HISS gives V_Si near the fully strained Si0.5Ge0.5/Si(001) heterointerface (at a depth of 2.1 Å in the Si0.5Ge0.5 from interface 1, with 2 Ge + 2 Si as nearest neighbors) (remark: one site in one model; a nearby site is lower; a lower state of another sort isn't counted; the same calculation in HSE06 missed its lab check) a trap energy ET − EV for the 0/-1 transition, with respect to the Si0.5Ge0.5 valence band of 0.46 eV.
TASK gives an O vacancy near the interface of HfO2/SiO2 on Si0.5Ge0.5(001) strained to Si (0.1 Å into the amorphous SiO2 from interface 1, the upper (001) face of Si0.5Ge0.5 against SiO2, at a site bonded to 2 Si) (remark: one site in one model; one charge is only metastable; not converged with the cell's size; the same calculation in HSE06 missed its lab check) a trap energy ET − EV for the 0/-2 transition, with respect to the Si0.5Ge0.5 valence band of 2.11 eV and a trap energy ET − EV for the -1/-2 transition, with respect to the Si0.5Ge0.5 valence band of 1.07 eV.
hybrid DFT (HSE06) gives a Si dangling bond (backed by one Ge, one O and one Si) near the interface of SiO2 on Si0.5Ge0.5(001) strained to Si (0.7 Å into the Si0.5Ge0.5 from interface 2) (remark: one site in one model; this method failed its lab check on Si and SiC) a trap energy ET − EV for the +1/0 transition, with respect to the Si0.5Ge0.5 valence band of 0.11 eV, an E_CBM(Si0.5Ge0.5) − ε(+1/0) of 0.63 eV, a thermodynamic transition level ε(+1/0) relative to the valence band maximum of amorphous SiO2 of 4.79 eV and a CTL (+1/0) depth below the a-SiO2 CBM of 2.68 eV.